DFT results

Compound  Case  Functional  Remark  Isotropic ²⁷Al hyperfine coupling a [MHz]  Axial ²⁷Al hyperfine coupling b (A∥ = a + 2b) [MHz]
wurtzite AlN  Sc–vacancy defect pair (ScAl–VAl), charge 0, spin 3/2, about Cs symmetry, nucleus: Al with 4 N at 1.88 to 1.89 Å, 1.89 Å from the atom with the most spin, mean of 2 alike  DD-PBE0 on HSE06 geometries  the isotropic part lacks core polarization  -7.54  0.49
sapphire (Al₂O₃)  Na on the Al site (NaAl), charge 0, spin 1, about C1 symmetry, nucleus: Al with 6 O at 1.83 to 2.00 Å, 1.86 Å from the atom with the most spin, mean of 2 alike  HSE06  the isotropic part lacks core polarization  -8.33  0.50